According to PBEsol, ZrTiN2 [P-6m2] (+0.75% biaxial strain in the (0001) plane) has a strain perpendicular to the (0001) plane of -0.313 %.